Crystal & Space group & Functional & Calculated band gap [eV] \\
\hline
beta-O$_8$P$_2$Pb$_3$ & No. 166 & PBE0@PBE & 5.34 \\